DFT results

MoRu6Co (space group Cmm2), -0.8% uniaxial strain along [010] | MACE-MPA-0 (machine-learned potential) | cell volume per atom 14 Å³/atom
PbZnCe (space group P6$_3$/mmc) | PBEsol | cell volume per atom 24 Å³/atom